| formula | symmetry | functional | result |
|---|---|---|---|
| orthorhombic Sr2PtIn | Amm2, orthorhombic | r2SCAN | ⟨V_Bader⟩(Sr) 22.5 Å3; ⟨V_Bader⟩(Pt) 41.6 Å3; ⟨V_Bader⟩(In) 38.6 Å3 |
| rhombohedral Ba2NiRhGa6 | R-3m, rhombohedral | r2SCAN | ⟨V_Bader⟩(Ba) 26.9 Å3; ⟨V_Bader⟩(Ni) 17.4 Å3; ⟨V_Bader⟩(Rh) 21.8 Å3; ⟨V_Bader⟩(Ga) 20.2 Å3 |
| orthorhombic Cu2PdSe4 | Imma, orthorhombic | r2SCAN | ⟨V_Bader⟩(Cu) 13.2 Å3; ⟨V_Bader⟩(Pd) 15.4 Å3; ⟨V_Bader⟩(Se) 24.2 Å3 |
| tetragonal Ca2MgCu4Ge3 | P-4m2, tetragonal | r2SCAN | ⟨V_Bader⟩(Ca) 13.8 Å3; ⟨V_Bader⟩(Mg) 6.7 Å3; ⟨V_Bader⟩(Cu) 18.4 Å3; ⟨V_Bader⟩(Ge) 22.9 Å3 |
| monoclinic CsTmP4O12·6H2O | C2/c, monoclinic | r2SCAN | ⟨V_Bader⟩(Cs) 34.6 Å3; ⟨V_Bader⟩(Tm) 11.8 Å3; ⟨V_Bader⟩(H) 1.8 Å3; ⟨V_Bader⟩(P) 2.9 Å3; ⟨V_Bader⟩(O) 17.2 Å3 |
| monoclinic BiMnO3 | Cc, monoclinic | r²SCAN+U | ⟨V_Bader⟩(Bi) 17.7 Å3; ⟨V_Bader⟩(Mn) 7.8 Å3; ⟨V_Bader⟩(O) 12.2 Å3 |
| orthorhombic FeSc2PuO8 | Cmmm, orthorhombic | r²SCAN+U | ⟨V_Bader⟩(Fe) 8.0 Å3; ⟨V_Bader⟩(Sc) 8.5 Å3; ⟨V_Bader⟩(Pu) 13.0 Å3; ⟨V_Bader⟩(O) 13.4 Å3 |
| monoclinic Zn3AsI2Cl | Pm, monoclinic | r²SCAN+rVV10 | ⟨V_Bader⟩(Zn) 16.2 Å3; ⟨V_Bader⟩(As) 31.0 Å3; ⟨V_Bader⟩(I) 42.8 Å3; ⟨V_Bader⟩(Cl) 31.9 Å3 |
| triclinic C5H6AgClN4O6 | P-1, triclinic | r²SCAN+rVV10 | ⟨V_Bader⟩(Ag) 21.1 Å3; ⟨V_Bader⟩(C) 7.9 Å3; ⟨V_Bader⟩(O) 16.4 Å3; ⟨V_Bader⟩(N) 12.5 Å3; ⟨V_Bader⟩(H) 3.6 Å3; ⟨V_Bader⟩(Cl) 5.4 Å3 |
| tetragonal Sr2AgZn4Sn3 | P-4m2, tetragonal | r2SCAN | ⟨V_Bader⟩(Sr) 20.2 Å3; ⟨V_Bader⟩(Ag) 24.4 Å3; ⟨V_Bader⟩(Zn) 19.2 Å3; ⟨V_Bader⟩(Sn) 30.3 Å3 |
| trigonal EuMn2Sb2 | P-3m1, trigonal | r²SCAN+rVV10 | ⟨V_Bader⟩(Eu) 21.6 Å3; ⟨V_Bader⟩(Mn) 16.9 Å3; ⟨V_Bader⟩(Sb) 39.0 Å3 |
| orthorhombic Mg6GaSn | Amm2, orthorhombic | r2SCAN | ⟨V_Bader⟩(Mg) 10.3 Å3; ⟨V_Bader⟩(Ga) 40.5 Å3; ⟨V_Bader⟩(Sn) 48.1 Å3 |
| monoclinic CrTi2Se4 | C2/m, monoclinic | r2SCAN | ⟨V_Bader⟩(Cr) 11.7 Å3; ⟨V_Bader⟩(Ti) 10.5 Å3; ⟨V_Bader⟩(Se) 27.4 Å3 |
| orthorhombic Sc6MgIr5 | Immm, orthorhombic | r2SCAN | ⟨V_Bader⟩(Sc) 10.1 Å3; ⟨V_Bader⟩(Mg) 6.5 Å3; ⟨V_Bader⟩(Ir) 27.7 Å3 |
| orthorhombic BaEr2Se4 | Pnma, orthorhombic | r²SCAN+rVV10 | ⟨V_Bader⟩(Ba) 26.5 Å3; ⟨V_Bader⟩(Er) 15.7 Å3; ⟨V_Bader⟩(Se) 34.5 Å3 |
| orthorhombic VRh6Pt5 | Cmmm, orthorhombic | r2SCAN | ⟨V_Bader⟩(V) 8.8 Å3; ⟨V_Bader⟩(Rh) 13.8 Å3; ⟨V_Bader⟩(Pt) 15.9 Å3 |
| orthorhombic Ra4TeI5 | Immm, orthorhombic | r²SCAN+rVV10 | ⟨V_Bader⟩(Ra) 35.4 Å3; ⟨V_Bader⟩(Te) 58.2 Å3; ⟨V_Bader⟩(I) 57.2 Å3 |
| HgSbP | P3m1 | r²SCAN+rVV10 | ⟨V_Bader⟩(Hg) 26.1 Å3; ⟨V_Bader⟩(Sb) 24.0 Å3; ⟨V_Bader⟩(P) 21.7 Å3 |
| tetragonal La2RhPd3Sb4 | P-4m2, tetragonal | r2SCAN | ⟨V_Bader⟩(La) 23.3 Å3; ⟨V_Bader⟩(Rh) 21.4 Å3; ⟨V_Bader⟩(Pd) 21.1 Å3; ⟨V_Bader⟩(Sb) 24.0 Å3 |
| monoclinic Ca2Ag2Al3 | C2/m, monoclinic | r2SCAN | ⟨V_Bader⟩(Ca) 14.7 Å3; ⟨V_Bader⟩(Ag) 29.5 Å3; ⟨V_Bader⟩(Al) 20.3 Å3 |
| monoclinic Ca3Ni4In2 | C2/m, monoclinic | r2SCAN | ⟨V_Bader⟩(Ca) 14.9 Å3; ⟨V_Bader⟩(Ni) 21.2 Å3; ⟨V_Bader⟩(In) 26.8 Å3 |
| monoclinic RbCrGeSe3 | P2_1/m, monoclinic | r²SCAN+rVV10 | ⟨V_Bader⟩(Rb) 27.8 Å3; ⟨V_Bader⟩(Cr) 10.8 Å3; ⟨V_Bader⟩(Ge) 18.2 Å3; ⟨V_Bader⟩(Se) 32.2 Å3 |
| tetragonal MgZr2 | I4/mmm, tetragonal | r2SCAN | ⟨V_Bader⟩(Mg) 11.6 Å3; ⟨V_Bader⟩(Zr) 28.8 Å3 |
| tetragonal LaNiAs2 | I-4m2, tetragonal | r2SCAN | ⟨V_Bader⟩(La) 21.1 Å3; ⟨V_Bader⟩(Ni) 13.8 Å3; ⟨V_Bader⟩(As) 23.6 Å3 |
| cubic Rb4NaCr3Br12 | Im-3m, cubic | r²SCAN+U+rVV10 | ⟨V_Bader⟩(Rb) 29.0 Å3; ⟨V_Bader⟩(Na) 8.6 Å3; ⟨V_Bader⟩(Cr) 11.3 Å3; ⟨V_Bader⟩(Br) 36.0 Å3 |
| trigonal CaScIO6 | P-31c, trigonal | r2SCAN | ⟨V_Bader⟩(Ca) 12.5 Å3; ⟨V_Bader⟩(Sc) 8.5 Å3; ⟨V_Bader⟩(I) 8.3 Å3; ⟨V_Bader⟩(O) 15.1 Å3 |
| orthorhombic Cr2MnZnN | Amm2, orthorhombic | r2SCAN | ⟨V_Bader⟩(Cr) 11.8 Å3; ⟨V_Bader⟩(Mn) 11.8 Å3; ⟨V_Bader⟩(Zn) 17.4 Å3; ⟨V_Bader⟩(N) 9.8 Å3 |
| orthorhombic YIrAl | Pnma, orthorhombic | r2SCAN | ⟨V_Bader⟩(Y) 14.7 Å3; ⟨V_Bader⟩(Ir) 33.9 Å3; ⟨V_Bader⟩(Al) 8.7 Å3 |
| rhombohedral VNi6 | R-3m, rhombohedral | r2SCAN | ⟨V_Bader⟩(V) 9.0 Å3; ⟨V_Bader⟩(Ni) 11.0 Å3 |
| tetragonal Sc3Ga2Ge3 | I4cm, tetragonal | r2SCAN | ⟨V_Bader⟩(Sc) 11.6 Å3; ⟨V_Bader⟩(Ga) 19.3 Å3; ⟨V_Bader⟩(Ge) 24.1 Å3 |
| CoInSn | F-43m | r2SCAN | ⟨V_Bader⟩(Co) 15.4 Å3; ⟨V_Bader⟩(In) 19.9 Å3; ⟨V_Bader⟩(Sn) 22.9 Å3 |
| tetragonal Y2Ni4GaSi3 | P-4m2, tetragonal | r2SCAN | ⟨V_Bader⟩(Y) 14.3 Å3; ⟨V_Bader⟩(Ni) 14.9 Å3; ⟨V_Bader⟩(Ga) 14.3 Å3; ⟨V_Bader⟩(Si) 15.7 Å3 |